compound; symmetry; theory; remark; highest zone-center phonon [cm⁻¹]
CdCN2; R-3m; r2SCAN meta-GGA; without LO-TO splitting; 2042